First-principles data

1. ordered HgS0.25Se0.5Te0.25 (#10): r2SCAN mean distance from the Hg site to its 6 nearest neighbours 2.892 Å
2. ordered HgSnS0.5Te1.25Se0.25 (#10): r2SCAN mean distance from the Hg site to its 6 nearest neighbours 2.979 Å
3. HgSnSTe (P2/m): r2SCAN mean distance from the Hg site to its 6 nearest neighbours 2.973 Å